Task: estimate the optB86b-vdW result for tetragonal B2NP [P-4m2, No. 115] (under 8 GPa pressure) (remark: without LO-TO splitting).
Answer: highest Γ-point phonon frequency 931 cm-1

Task: estimate the GGA-PBEsol result for CsAlSeS [Ama2] (+1% uniaxial strain along [001]) (remark: without LO-TO splitting).
Answer: highest Γ-point phonon frequency 493 cm-1

Q: What does GGA-PBEsol give for monoclinic YLuTa2O8 [C2, No. 5] (remark: without LO-TO splitting)?
A: The highest Γ-point phonon frequency is 807 cm-1.

Q: What does HSE06 give for CaZn2GaSi [I4mm] (on the lattice of SrZn2GaSi) (remark: without LO-TO splitting)?
A: The highest Γ-point phonon frequency is 327 cm-1.

Task: estimate the GGA-PBEsol result for rhombohedral NaRhSe2 [R-3m, No. 166] (remark: without LO-TO splitting).
Answer: highest Γ-point phonon frequency 240 cm-1

Q: What does PET-OMat-S (machine-learned potential) give for tetragonal YInGa2N4 [I-4, No. 82] (remark: without LO-TO splitting)?
A: The highest Γ-point phonon frequency is 593 cm-1.

Q: What does HSE06 give for hexagonal Ti4Al3 [P6/mmm, No. 191] (+1.5% shear, axes [1-100] and [0001]) (remark: without LO-TO splitting)?
A: The highest Γ-point phonon frequency is 502 cm-1.

Q: What does optB88-vdW give for monoclinic hafnium trisulfide [P21/m, No. 11] (remark: without LO-TO splitting)?
A: The highest Γ-point phonon frequency is 496 cm-1.
Experiment gives it a highest zone-centre phonon of 527 cm⁻¹ (298 K, Ag mode, Raman).

Task: estimate the r²SCAN result for tetragonal Sr4PbSe5 [I4/m, No. 87] (remark: without LO-TO splitting).
Answer: highest Γ-point phonon frequency 147 cm-1

Task: estimate the GGA-PBEsol result for monoclinic Nb2S5 [C2/m, No. 12] (remark: without LO-TO splitting).
Answer: highest Γ-point phonon frequency 482 cm-1

Task: estimate the GGA-PBEsol result for ZnHfBi [P4/nmm] (remark: without LO-TO splitting).
Answer: highest Γ-point phonon frequency 176 cm-1

Q: What does MACE-MPA-0 (machine-learned potential) give for MgPb3Se3Te [R3m] (on the lattice of CdPb3Se3Te) (remark: without LO-TO splitting)?
A: The highest Γ-point phonon frequency is 232 cm-1.

Task: estimate the PET-OMat-S (machine-learned potential) result for tetragonal Ti2Sn [I4/mmm, No. 139] (cell parameters taken from Hf2Sn) (remark: without LO-TO splitting).
Answer: highest Γ-point phonon frequency 188 cm-1

Q: What does r2SCAN+D3(BJ) give for AuSeO3 [P-1] (remark: without LO-TO splitting)?
A: The highest Γ-point phonon frequency is 762 cm-1.

Task: estimate the GGA-PBEsol result for rhombohedral NbMoCN [R3m, No. 160] (under 5 GPa pressure) (remark: without LO-TO splitting).
Answer: highest Γ-point phonon frequency 728 cm-1

Q: What does HSE06 give for tetragonal LaMnFePb2 [I-4m2, No. 119] (remark: not the ground state; without LO-TO splitting)?
A: The highest Γ-point phonon frequency is 175 cm-1.